Simulation summary

cubic IrCu (Pm-3m)
functional: DFT-PBEsol
density of states within about 0.2 eV of the Fermi energy: 1.547 states/eV per atom
average v_F: 3.299 10⁵ m/s
DOS spin polarization near E_F: -2.01 %
maximum local spin moment: 0.388 Bohr magnetons

tetragonal LuZrN2 (P4/mmm)
functional: HSE12
density of states within about 0.2 eV of the Fermi energy: 0.153 states/eV per atom
average v_F: 12.14 10⁵ m/s

orthorhombic RuSi (Pmmn)
functional: LAK
density of states within about 0.2 eV of the Fermi energy: 0.430 states/eV per atom
average v_F: 4.079 10⁵ m/s

KTcCl6 (R-3m), +2.25% shear strain between [1-100] and [11-20]
functional: DFT (r2SCAN)
density of states within about 0.2 eV of the Fermi energy: 1.372 states/eV per atom
strain-induced change in total energy: 0.082 meV atom⁻¹
shear stress σ_s: 0.053 GPa

orthorhombic Hf2Ti2Mn3Ir (Pmmm), -0.8% biaxial strain in the (100) plane
functional: DFT-PBEsol
density of states within about 0.2 eV of the Fermi energy: 0.799 states/eV per atom
DOS spin polarization near E_F: -37.01 %
maximum local spin moment: 0.547 Bohr magnetons
strain-induced change in total energy: 2.068 meV atom⁻¹
average in-plane stress (tensile positive): -2.921 GPa

inverse Heusler Mn2CoGe, -0.75% biaxial strain in the (001) plane
functional: DFT (LDA)
density of states within about 0.2 eV of the Fermi energy: 0.841 states/eV per atom
average v_F: 1.278 10⁵ m/s
DOS spin polarization near E_F: 91.10 %
maximum local spin moment: 2.454 Bohr magnetons
MCA energy (positive for easy-axis anisotropy): 0.017 meV atom⁻¹
K_u: 0.244 MJ/m³

tetragonal CuGa2Te4 (P-42m)
functional: DFT (LDA)
density of states within about 0.2 eV of the Fermi energy: 0.475 states/eV per atom
relative energy E_rel (reference: Fmm2 structure): 6.79 meV atom⁻¹
Voigt–Reuss–Hill shear modulus: 16.50 GPa
Young's modulus (Voigt–Reuss–Hill average): 43.85 GPa
Voigt-Reuss-Hill Poisson ratio ν_VRH: 0.329
aggregate compressional wave velocity V_P: 3.281 km s⁻¹

La2Ni4AlSi3 (P-4m2)
functional: vdW-DF-cx
density of states within about 0.2 eV of the Fermi energy: 0.719 states/eV per atom

ScNb3C2P2 (P3m1), +1% uniaxial strain along [1-100], other dimensions held
functional: SG4
density of states within about 0.2 eV of the Fermi energy: 0.231 states/eV per atom

Ti2Ni2Zn3 (C2/m), on the lattice of Hf2Ni2Zn3
functional: DFT (r2SCAN)
density of states within about 0.2 eV of the Fermi energy: 0.638 states/eV per atom

trigonal NbSnS3Se (P3m1)
functional: r2SCAN+rVV10
density of states within about 0.2 eV of the Fermi energy: 0.375 states/eV per atom

SrMgSi4 (P6/mmm)
functional: DFT (r2SCAN)
density of states within about 0.2 eV of the Fermi energy: 0.437 states/eV per atom

Ni4CuIn (F-43m)
functional: DFT (LDA)
density of states within about 0.2 eV of the Fermi energy: 0.910 states/eV per atom

tetragonal V3Ru2 (P4/mmm), +2% biaxial strain in the (110) plane, other dimensions held
functional: WC
density of states within about 0.2 eV of the Fermi energy: 1.238 states/eV per atom

YRuAu (Imma)
functional: optB88-vdW
density of states within about 0.2 eV of the Fermi energy: 0.822 states/eV per atom

cubic RhPtAgAl (F-43m), at 10 GPa
functional: DFT (r2SCAN)
density of states within about 0.2 eV of the Fermi energy: 0.526 states/eV per atom
average v_F: 4.858 10⁵ m/s